Cu$_2$K$_2$S$_4$Zr (C2/m), cell parameters taken from K$_2$ThCu$_2$S$_4$ | DFT-HSE06 | computed min. direct gap: 1.315 eV
B$_3$ReU (P6$_3$/mmc) | DFT-r2SCAN | computed bandgap energy: 0.0 eV
CdLi$_2$Te$_2$ (P2$_1$/m), under 1.5 GPa | DFT-r2SCAN | a: 4.457 Å | cell length b: 4.451 Å | cell length c: 12.88 Å | volumetric mass density: 4.962 g/cm³ | nearest-neighbor distance averaged over all atoms: 2.789 Å | shortest Te–X distance (X in the first shell): 2.746 Å
Se$_2$TiTl (C2/c) | DFT-HSE06 | computed bandgap energy: 1.4 eV
AsCd$_6$Cs$_3$P$_5$Rb$_3$ (P31m), -1.5% [1$\bar{1}$00] uniaxial strain | DFT-HSE06 | a: 7.642 Å | cell length c: 11.24 Å | volumetric mass density: 4.512 g/cm³ | nearest-neighbor distance averaged over all atoms: 2.954 Å | shortest Cs–X distance (X in the first shell): 3.841 Å | distance from cesium to the furthest atom in its first coordination sphere: 3.932 Å
RbUO3Cl (P21/m), +1% uniaxial strain along [100] | SG4 | one-third of the trace of the high-frequency dielectric tensor: 3.523 | static refractive index n(0) averaged over directions: 1.877
LiPtVZn (F$\bar{4}$3m) | DFT-HSE06 | computed bandgap energy: 0.8 eV
Li$_2$ScTe$_4$Y (Cmmm) | SevenNet-l3i5 (machine-learned potential) | relative energy vs. P2/m ordering: 53.70 meV atom⁻¹